{"compound": "rhombohedral S6SeSn7", "space_group": "R-3", "system": "+1.5% biaxial strain in the (11-20) plane", "method": "DFT-PBEsol", "cell length c [Å]": 10.16, "ρ_calc [g/cc]": 5.355, "average distance from each atom to its closest neighbor [Å]": 2.859, "shortest S–X distance (X in the first shell) [Å]": 2.838, "maximum first-shell S–neighbour separation r_max [Å]": 2.944, "lattice strain perpendicular to the (11-20) planes [%]": -1.395}
{"compound": "tetragonal Co2Si2Zr", "space_group": "I4/mmm", "system": "+1.5% biaxial strain in the (100) plane", "method": "DFT-r2SCAN", "cell length c [Å]": 9.744, "ρ_calc [g/cc]": 6.510, "average distance from each atom to its closest neighbor [Å]": 2.362, "shortest Co–X distance (X in the first shell) [Å]": 2.229, "maximum first-shell Co–neighbour separation r_max [Å]": 2.249, "lattice strain perpendicular to the (100) planes [%]": -1.089}
{"compound": "AgBi2PSe2", "space_group": "I-4m2", "method": "DFT-r2SCAN", "remark": "doubtful", "cell length c [Å]": 18.54}
{"compound": "trigonal P2Pb3Se6", "space_group": "P-3", "system": "+2% uniaxial strain along [1-100]", "method": "DFT-HSE06", "cell length c [Å]": 6.734, "ρ_calc [g/cc]": 6.031, "average distance from each atom to its closest neighbor [Å]": 2.487, "shortest P–X distance (X in the first shell) [Å]": 2.262, "maximum first-shell P–neighbour separation r_max [Å]": 2.269, "mean transverse strain ε_trans [%]": -0.790}
{"compound": "rhombohedral F6HgPt", "space_group": "R-3", "method": "DFT-PBEsol", "remark": "doubtful", "cell length c [Å]": 14.83, "experiment": "a = 5.13, c = 14.81 Å (LiSbF6 type, powder)"}
{"compound": "tetragonal Al3Ni2", "space_group": "I4/mmm", "system": "+2.4% uniaxial strain along [100]", "method": "DFT-r2SCAN", "cell length c [Å]": 14.07, "ρ_calc [g/cc]": 5.277, "average distance from each atom to its closest neighbor [Å]": 2.462, "shortest Al–X distance (X in the first shell) [Å]": 2.439, "maximum first-shell Al–neighbour separation r_max [Å]": 3.037, "mean transverse strain ε_trans [%]": -0.992, "experiment": "unstrained Al3Ni2 (P-3m1): density = 4.787 g/cm³ (X-ray)"}
{"compound": "tetragonal F2O2Te", "space_group": "P4/mmm", "method": "r2SCAN+D3(BJ)", "remark": "doubtful: two programs disagree under rev-vdW-DF2", "cell length c [Å]": 6.366}
{"compound": "tetragonal AgBr3Rb", "space_group": "I4/m", "system": "+3% uniaxial strain along [100]", "method": "DFT-PBEsol", "cell length c [Å]": 10.55, "ρ_calc [g/cc]": 4.768, "average distance from each atom to its closest neighbor [Å]": 2.790, "shortest Rb–X distance (X in the first shell) [Å]": 3.628, "maximum first-shell Rb–neighbour separation r_max [Å]": 3.893, "mean transverse strain ε_trans [%]": -1.098}